Computed values

an isolated Zn adatom at the B-type step (triangular microfacet) on Pd(111) was studied in transition-state theory on PBEsol (remark: the same calculation in r2SCAN+rVV10 missed its lab check on barriers; the program warned about an electronic state; the prefactor is assumed, and may be tenfold off), where its rate per path of descending the step by exchange (25 °C) equals 5.2e+06 s⁻¹, its rate per path of descending the step by exchange (100 °C) equals 7e+07 s⁻¹, its rate per path of descending the step by exchange (250 °C) equals 1.4e+09 s⁻¹ and its rate per path of descending the step by exchange (400 °C) equals 7.1e+09 s⁻¹.

Within rev-vdW-DF2//r2SCAN+rVV10, MeOH adsorbed on bare rutile GeO2(110) (adsorbed without dissociation, 0.93/nm²) (remark: depends on the slab's thickness) is found to have an adsorption energy (negative if bound) of -1.52 eV.